Computed values

transition-state theory on rev-vdW-DF2//r²SCAN+rVV10 gives HfCl4 adsorbed on a full inhibitor layer of (dimethylamino)trimethylsilane (bound by SiMe3(NMe2) + H* → SiC3H9* + C2H7N; 2.8 per nm²) on amorphous SiO2 surface with an OH density of 4.1 nm⁻² (1.45 nm² surface unit cell, gas-phase pressure of 10 Pa) (remark: not checked against measurements; one patch of a glass that a learned potential made; the slab has a lower form; with estimated vibrations) a log10 of the equilibrium fractional coverage by the intact molecule, ignoring reactions (250 °C) of -9.7.